DFT results

In3AlSb4 [I-42m] | PET-OMat-S (machine-learned potential) (remark: without LO-TO splitting) | highest Γ-point phonon frequency: 281 cm⁻¹
open-framework Si (Si24) [#63], uniaxial [010] strain of -0.8% | r²SCAN (remark: without LO-TO splitting) | highest Γ-point phonon frequency: 542 cm⁻¹; vs lab value: unstrained Si (diamond, Fd-3m): highest zone-centre phonon 520.2 cm⁻¹ (single crystal, 298 K, Raman scattering)
orthorhombic FeB [#62], at the lattice parameters of VB | HSE06 (remark: doubtful; without LO-TO splitting) | highest Γ-point phonon frequency: 945 cm⁻¹
trigonal ordered Sn0.5Ge0.5 [#164], at p = 2 GPa | HSE06 (remark: without LO-TO splitting) | highest Γ-point phonon frequency: 253 cm⁻¹
cubic Au2As [#225] | r²SCAN (remark: without LO-TO splitting) | highest Γ-point phonon frequency: 94 cm⁻¹
tetragonal BaAg2SiSe4 [#121], (001)-plane biaxial strain: +0.5% | GGA-PBEsol (remark: without LO-TO splitting) | highest Γ-point phonon frequency: 402 cm⁻¹
cubic Rh3Ir [#221], under uniaxial strain of +3% in the [001] direction, other dimensions fixed | HSE06 (remark: without LO-TO splitting) | highest Γ-point phonon frequency: 224 cm⁻¹
orthorhombic Ti3MoIr2 [#65], +1% biaxial strain parallel to (001), zero out-of-plane strain | HSE06 (remark: without LO-TO splitting) | highest Γ-point phonon frequency: 300 cm⁻¹
Nb5Mo [Cmmm], -3.6% uniaxial strain along [010] | HSEsol (remark: doubtful: differences from other cells or methods may come from unequal k-meshes, smearings or other settings; without LO-TO splitting) | highest Γ-point phonon frequency: 245 cm⁻¹
Be3HgTe4 [P-43m], +1.5% biaxial strain in the (110) plane | GGA-PBEsol (remark: without LO-TO splitting) | highest Γ-point phonon frequency: 469 cm⁻¹
Rb3TeH [Pm-3m] | GGA-PBEsol (remark: without LO-TO splitting) | highest Γ-point phonon frequency: 648 cm⁻¹
cubic LiScAuAl [#216] | GGA-PBEsol (remark: without LO-TO splitting) | highest Γ-point phonon frequency: 380 cm⁻¹
rock salt SnTe [#225], (111)-plane biaxial strain: +1% | PBEsol+SOC (remark: without LO-TO splitting) | highest Γ-point phonon frequency: 26 cm⁻¹; vs lab value: unstrained SnTe (rock salt, Fm-3m): zone-centre TO phonon 25.8 cm⁻¹ (4 K)
tetragonal Ba3In2O5Se [#123] | SevenNet-0 (machine-learned potential) (remark: without LO-TO splitting) | highest Γ-point phonon frequency: 625 cm⁻¹
LaAuSO2 [P21], -3.6% biaxial strain in the (001) plane, other dimensions held | MACE-MPA-0 (machine-learned potential) (remark: without LO-TO splitting) | highest Γ-point phonon frequency: 552 cm⁻¹
Rb2TlI3 [Immm], +1.5% biaxial strain in the (001) plane | HSE06 (remark: without LO-TO splitting) | highest Γ-point phonon frequency: 71 cm⁻¹
Be2Pb2P3Sb [C2], on the lattice of Be2Sn2P3Sb | GGA-PBEsol (remark: without LO-TO splitting) | highest Γ-point phonon frequency: 633 cm⁻¹
orthorhombic ordered Ca4NBiTe0.5Se0.5 [#38] | MACE-MPA-0 (machine-learned potential) (remark: without LO-TO splitting) | highest Γ-point phonon frequency: 394 cm⁻¹
CrCo3 [Pm-3m] | LDA (remark: without LO-TO splitting) | highest Γ-point phonon frequency: 276 cm⁻¹
monoclinic ordered Al0.25Ga0.75S [#5] | HSE06 (remark: without LO-TO splitting) | highest Γ-point phonon frequency: 438 cm⁻¹
triclinic AsPO2F6 [#2], at p = 4 GPa | rVV10 (remark: without LO-TO splitting) | highest Γ-point phonon frequency: 1130 cm⁻¹
monoclinic YScGe2O7 [#5], (001)-plane biaxial strain: -1.6% | HSE06 (remark: without LO-TO splitting) | highest Γ-point phonon frequency: 955 cm⁻¹
La2AsTe [R-3m], +1% biaxial strain in the (11-20) plane | HSE06 (remark: without LO-TO splitting) | highest Γ-point phonon frequency: 173 cm⁻¹
hexagonal MgHfZn4 [#191] | GGA-PBEsol (remark: without LO-TO splitting) | highest Γ-point phonon frequency: 276 cm⁻¹